DFT results

Pb7Bi4Se13 (space group C2/m, No. 12) (uniaxial [100] strain of -1%) was studied in LDA, where its electron band mass equals 0.12 m_0. Within SevenNet-0+D3(BJ) (machine-learned potential), TiSiCO6 (space group P2, No. 3) (remark: without LO-TO splitting) is found to have a top zone-centre optical mode of 1208 cm⁻¹. Within MACE-MPA-0 (machine-learned potential), ordered Ta0.5Nb0.5W (space group P2/m, No. 10) is found to have a B0 of 288 GPa. Within PBEsol, Ni3Cu3InBi (space group Pm, No. 6) (+1% biaxial strain in (001), no Poisson relaxation) is found to have an avg. NN distance rNN of 2.555 angstrom, a minimum first-shell distance around In of 2.638 angstrom and a first-shell In bond distance (max.) of 2.858 angstrom. Within LDA, MoIrSi (space group F-43m, No. 216) is found to have a heat of formation of -0.3 eV atom⁻¹. ZnAl6SiN8 (space group Pm, No. 6) (biaxial ε∥ = +1.5%, (010) plane) was studied in PBE (remark: without LO-TO splitting), where its top zone-centre optical mode equals 831 cm⁻¹. ZnIn2S4 (space group Aem2, No. 39) was studied in LDA (remark: doubtful: it includes the strain energy of another functional's geometry), where its heat of formation equals -0.7 eV atom⁻¹. PbSiGe2 (space group P-4m2, No. 115) (biaxial ε∥ = +1%, (001) plane) was studied in r2SCAN, where its DOS near EF (about ±0.2 eV) equals 0.051 states/eV per atom, its total energy per atom referenced to zero strain equals 1.431 meV/atom and its half-trace of the in-plane stress tensor (compression negative) equals 0.995 GPa. ZnSiO3 (space group C2/m, No. 12) (-2.4% biaxial strain in (010), no Poisson relaxation) was studied in PBE, where its avg. NN distance rNN equals 1.761 angstrom, its minimum first-shell distance around Zn equals 1.896 angstrom and its first-shell Zn bond distance (max.) equals 1.974 angstrom. EuAgBi (space group P63/mmc, No. 194) (biaxial ε∥ = +2%, (0001) plane) was studied in rSCAN, where its net spin moment equals 2.3 μB per atom. Within SevenNet-l3i5 (machine-learned potential), PtNi3Sn2Si2 (space group Pm, No. 6) is found to have a B0 of 132 GPa. Within r2SCAN, NbO2 (space group I41/amd, No. 141) (under an applied pressure of 3 GPa) is found to have a DOS near EF (about ±0.2 eV) of 0.235 states/eV per atom.